At the DD-PBE0 on HSE06 geometries level, a Mn–Sn defect pair (Mn(Ga)–Sn(Ga)) in wurtzite GaN (charge 0, spin 5/2, about C1 symmetry, nucleus: Sn with 4 N at 2.00 to 2.05 Å, part of the defect, 3.24 Å from the atom with the most spin) (remark: the isotropic part lacks core polarization) shows a Fermi contact term of the ¹¹⁹Sn hyperfine interaction of -28.4 MHz and an axial component b of the tin-119 hyperfine tensor (A∥ = A_iso + 2b) of -1.10 MHz.
According to HSE06 on r²SCAN geometries, a Ga atom (bonded to 4 O; 3.71 Å from the defect) at an O vacancy with one H 3.0 Å away (charge -1; as H on metal; the missing O was bonded to 3 Ga; the metals nearest to the vacant site are Ga at 1.5 Å, Ga at 1.8 Å, Ga at 2.3 Å, Ga at 3.2 Å and Ga at 3.5 Å) in amorphous Ga2O3 (remark: such values missed their lab check; a learned potential made the glass; metals trap two of the electrons) has a C_Q(⁷¹Ga) of -11.9 MHz.
According to r2SCAN, a La–H defect pair (La(Hf)–Hᵢ) in HfZrO₄ in Pc, monoclinic (polar orthorhombic phase, Hf and Zr in alternate (001) planes, charge -2, C1 symmetry, local vibrational mode: the highest of 3) has a Δω_harm (H→D at the defect) of -419.6 cm-1 and a harmonic H/D frequency ratio with the defect's H replaced by D of 1.398.
At the RPBE//rev-vdW-DF2 level, loss of the CF₃C(O)CC(CF₃)O ligand from adsorbed Rh(CF₃C(O)CC(CF₃)O)(CO)₂, giving Rh(CO)₂* + CF₃C(O)CC(CF₃)O*, on Rh(100) (remark: this method puts whole depositions too far uphill) shows a ΔE of reaction with adsorbates at infinite separation of -0.58 eV.
According to HSE06 ΔSCF on r²SCAN+rVV10 geometries, a surface Al atom (bonded to 3 N, and to N of the adsorbate; 1.7 Å below the adsorbate-free surface's top heavy atom) beside intact adsorbed pyridine on AlN(0001), with three F for every four top Al atoms (coverage 1.00 per nm²) (remark: its lab check passed, but had no case like this; the slab has an unscreened polarization field; the slab's own field lowers the top's lines by roughly 0.55 eV against the substrate's; its calibration, in a metal, may not carry over; a bond of the surface opens) has an Al 2p3/2 binding energy (referenced to the vacuum level of the adsorbate-free surface, calibrated to one measured line) of 80.07 eV.
At the LDA on r²SCAN+rVV10 geometries level, a freestanding polar orthorhombic (Pmn2_1) HfO₂ (010) slab with 6 cation layers (indexed on a 3.4 × 5.1 × 3.8 Å cell, with 1 H2O taken up on each face per 26 Å² cell) (remark: not checked against measurements) shows a ΔE vs. bulk m-phase (P21/c) and free H₂O at 0 K of 185.7 meV per cation and an E(parent bulk) − E(monoclinic P21/c bulk) of 101.0 meV per cation.
According to ωB97M-V//r²SCAN+rVV10, the etch step (*GeH)(*Si)2Si(OH) + HCl(g) → (*GeH)(*Si)SiCl(OH) + *SiH (HCl breaking the Si-Si back bond) on Si₀.₅Ge₀.₅(100) with an Si-OH and an Ge-H end to every dimer, on alternate sides of the row (at a site where one Si atom starts bonded to O at 1.66, Si at 2.35, Si at 2.37, Ge at 2.47 Å, 1.22 nm² cell) (remark: r2SCAN+rVV10 missed its lab check on barriers; a lower path may exist; one random arrangement of the alloy) has a barrier height measured from the adsorbed state of 1.67 eV, a TS energy relative to separated reactants of 1.25 eV and an energy barrier for the back reaction of 2.00 eV.
At the harmonic transition-state theory on RPBE//rev-vdW-DF2 level, AlCl₃* → AlCl₂* + Cl* on Ti-precovered, Al-terminated Al₃Ti(110) (17.9 Ti/nm²) (1.4 nm² cell) (remark: the surface itself rearranges; the program warned about an electronic state; an adsorbed state may be short-lived; it may split as it lands; may be too fast, as any rise to the separated fragments isn't counted) shows a log10(k_1/s⁻¹), forward step, T = 200 °C of 11.7, a log10(k_1/s⁻¹), forward step, T = 300 °C of 11.9 and a log10(k_1/s⁻¹), forward step, T = 400 °C of 12.0.
According to ωB97M-V/SMD//B3LYP-D4, the aqueous reaction CH3C(O)OOH + H16GeO2Si9 (SMILES O[Si]1(O)[SiH]2[SiH2][SiH]3[SiH2][SiH]([SiH2]2)[SiH2][GeH]1[SiH2]3) → CH3COOH + H16GeO3Si9 (SMILES O[Si]1(O)[O][GeH]2[SiH2][SiH]3[SiH2][SiH]([SiH2][SiH]1[SiH2]3)[SiH2]2) (undissociated molecules at 1 mol/L in pure water, no explicit solvent) (remark: checked against only a few measurements) has a G(products) − G(reactants) at 25 °C of -449.9 kJ mol⁻¹ and a ΔE_elec of reaction of -457.6 kJ mol⁻¹.
According to RPBE//rev-vdW-DF2, C2H2 adsorbed on Si/Ti-terminated C54-TiSi2(131) (axes a < b < c) (remark: the same calculation in rev-vdW-DF2 missed its lab check) has an adsorbate binding energy (negative = attractive) of -2.25 eV and a formation energy ΔE_f with respect to gaseous CH₄ and H₂ of 2.29 eV.
According to transition-state theory on rev-vdW-DF2//r²SCAN+rVV10, the reaction O-H* + AlMe2Cl → O-AlMeCl* + CH4 (first ligand exchange) on hydroxylated monoclinic ZrO₂(-111) with 4.5 bridging OH/nm² (1.33 nm² cell) (remark: r2SCAN+rVV10 missed its lab check on barriers; a lower path may exist) has a log10 of the surface reaction rate constant in s⁻¹, starting from the adsorbed state, at 100 °C of 3.7, a log10 of the surface reaction rate constant in s⁻¹, starting from the adsorbed state, at 200 °C of 5.5, a log10 of the surface reaction rate constant in s⁻¹, starting from the adsorbed state, at 300 °C of 6.7 and a log10 of the surface reaction rate constant in s⁻¹, starting from the adsorbed state, at 400 °C of 7.5.
According to optB88-vdW//rev-vdW-DF2, the reaction Cu(Me-amd)* → Cu* + Me-amd* on Al-terminated θ-CuAl2(001) precovered with 6.8 CH3 per nm² (1.46 nm² cell, Me-amd: N,N'-dimethylacetamidinate) (remark: the same calculation in rev-vdW-DF2 missed its lab check on clean surfaces' barriers; the saddle has no imaginary mode on a rigid slab; the surface itself rearranges; the layer rearranges into a higher form than its reference, and a lower one may exist; the clean surface was searched harder than the layer) has a ΔΔE_TS (covered − clean, each vs. gas phase) of 0.88 eV.
According to rev-vdW-DF2//r²SCAN+rVV10, the etch step *SbH2 + *SbH → *Sb + SbH3(g) (SbH3 forming from SbH2 and a neighbouring SbH; once the site has reacted with 3 HBr) on bare GaSb(110) (1.58 nm² cell) (remark: not checked against measurements; other bonds change too; the initial surface may have a lower form; the path doesn't form the gaseous product) has an E_a,rev (from adsorbed products) of 0.31 eV.
According to RPBE on r²SCAN geometries, an extra Na atom in amorphous W50Si20N30 (relaxed from the largest voids, mean over sites) (remark: the same calculation in r2SCAN missed its lab check; a learned potential made the glass; the glass settled further at some sites; single hops understate the barrier to diffusion) has a min E_m (single hop) of 1.92 eV and a saddle-point solution energy of the lowest-barrier hop vs. bulk Na of 2.66 eV.
According to r²SCAN-D4/SMD//B3LYP-D4, aqueous-phase Ge–Si bond scission by HF + H₃O⁺ in the SiGe model cluster Ge(SiH₃)₂(OH)-SiH₃ (3 further explicit waters, etchant at 1 mol/L, its parts already together, direct path with no adduct) (remark: this method missed its lab check; the change with temperature is unreliable; ωB97M-V's barriers for Ge and SiGe are far above those from measured etch rates) has a lg(k/s⁻¹) per bond from Eyring theory at 80 °C and c(preassociated etchant) = 1 mol/L of -12.2.
According to r²SCAN+rVV10, the reaction 1/2 S2(g) → S(surface) on initially bare Al(100), after adsorbing 6.3 S per nm² (1.27 nm² cell) (remark: this method missed its lab check; a rebuilt layer, which a real surface needn't reach) has a mean differential reaction energy over the range from zero to this coverage of -2.70 eV and a mean ΔE_rxn from 3.1 nm⁻² up to this coverage of -2.70 eV.